{"formula": "aqueous conversion of [CoF5(H2O)]²⁻ (octahedral, singlet) to [CoF5]²⁻ (trigonal bipyramidal, quintet)", "case": "balancing H2O in the liquid state", "xc": "ωB97M-V/SMD//B3LYP-D4 with 12 explicit outer waters and a learned potential's vibrations", "remark": "not checked against measurements; unsure by about 10 kJ/mol; a species may have a lower form", "standard Gibbs energy change (ΔG°, 25 °C) [kJ mol⁻¹]": 10.0}